DFT results

Calculations on the (100) surface of Ta2VRu5 (Pbam) (5.3 Å film) with r2SCAN+SOC yield a density of states within about 0.2 eV of the Fermi level of 0.804 states/eV per atom.
Calculations on Sc3Rh2Pt (P4/mmm) with AM05 (remark: doubtful) yield a density of states within about 0.2 eV of the Fermi level of 0.470 states/eV per atom.
With WC, we obtain for the (001) surface of SrMg2Ag (Cmcm) (16.9 Å film) a density of states within about 0.2 eV of the Fermi level of 0.561 states/eV per atom.
With mBEEF, we obtain for the TaPt2(001) surface (Pnma) (4.3 Å film) a density of states within about 0.2 eV of the Fermi level of 0.560 states/eV per atom.
Calculations on the BaLaNi2As2(11-20) surface (P-3m1) (4.1 Å film) with DFT (PBEsol) yield a density of states within about 0.2 eV of the Fermi level of 0.977 states/eV per atom.
With r2SCAN meta-GGA, we obtain for the Zr4NiP(101) surface (P4/mcc) (8.1 Å film) a density of states within about 0.2 eV of the Fermi level of 0.908 states/eV per atom.
With TM, we obtain for Au2Sn3 (R-3c) a density of states within about 0.2 eV of the Fermi level of 0.437 states/eV per atom.
With DFT (PBEsol), we obtain for a (110)-oriented film of V2Mo (about 11 Å thick, with Si for the outermost V) a density of states within about 0.2 eV of the Fermi level of 0.763 states/eV per atom.
With HSE03, we obtain for the AlB2-type hafnium diboride(10-11) surface (P6/mmm) (6.4 Å film) a density of states within about 0.2 eV of the Fermi level of 0.238 states/eV per atom.
With r2SCAN meta-GGA, we obtain for a (001) film of Sr3Au2Ge2 (about 14 Å thick (on the ordered crystal's own axes), with Na for the outermost Sr) a density of states within about 0.2 eV of the Fermi level of 0.570 states/eV per atom.
Calculations on the CrNi5(10-10) surface (P-62m) (7.4 Å film) with HSE06 hybrid DFT yield a density of states within about 0.2 eV of the Fermi level of 0.206 states/eV per atom, a spin polarisation near the Fermi level of -12.22 % and a largest spin moment on one atom of 3.131 μB.
With vdW-DF3-opt2, we obtain for the Ir3Zn(100) surface (I4/mmm) (7.6 Å film) a density of states within about 0.2 eV of the Fermi level of 0.975 states/eV per atom.
With DFT (PBEsol), we obtain for the (111) surface of UIr3 (Pm-3m) (6.9 Å film) a density of states within about 0.2 eV of the Fermi level of 1.366 states/eV per atom.
With HSE06 hybrid DFT, we obtain for FePdNi4 (C2/m) a density of states within about 0.2 eV of the Fermi level of 0.286 states/eV per atom, a spin polarisation near the Fermi level of -26.43 % and a largest spin moment on one atom of 3.496 μB.
Calculations on a (001)-oriented film of La3Pt3P2 (about 8 Å thick (on the ordered crystal's own axes), with Au for the outermost Pt) with HSE06 hybrid DFT yield a density of states within about 0.2 eV of the Fermi level of 0.364 states/eV per atom.
With DFT-LDA, we obtain for an isolated sheet of V2CS2 (P-3m1) (1 layer) a density of states within about 0.2 eV of the Fermi level of 0.337 states/eV per atom.
With DFT (PBEsol), we obtain for the Rh2AgZn3(010) surface (Cmmm) (12.7 Å film) a density of states within about 0.2 eV of the Fermi level of 0.320 states/eV per atom.
With SOGGA, we obtain for the (010) surface of Pd6AgZn2 (Fmmm) (10.9 Å film) a density of states within about 0.2 eV of the Fermi level of 0.531 states/eV per atom.
Calculations on scandium monosulfide (P6_3/mmc) with SCAN+rVV10 yield a density of states within about 0.2 eV of the Fermi level of 0.532 states/eV per atom and a mean Fermi velocity of 4.383 10⁵ m/s.
With optPBE-vdW, we obtain for the TiCoNi2Al2(010) surface (Cmmm) (12.4 Å film) a density of states within about 0.2 eV of the Fermi level of 0.496 states/eV per atom.
Calculations on the NpAsTe(100) surface (P4/nmm) (6.1 Å film) with DFT (PBEsol) yield a density of states within about 0.2 eV of the Fermi level of 2.801 states/eV per atom and a spin polarisation near the Fermi level of 91.87 %.
With HSE06 hybrid DFT, we obtain for the Sr2Cu3Al6(10-10) surface (P-62m) (6.7 Å film) (remark: doubtful) a density of states within about 0.2 eV of the Fermi level of 0.271 states/eV per atom.
Calculations on FeIn2Se4 (I-42m) with DFT (PBEsol) yield a density of states within about 0.2 eV of the Fermi level of 0.384 states/eV per atom, a spin polarisation near the Fermi level of -99.66 % and a largest spin moment on one atom of 3.179 μB.
With DFT-LDA, we obtain for TiVAs (P4/nmm) a density of states within about 0.2 eV of the Fermi level of 0.840 states/eV per atom.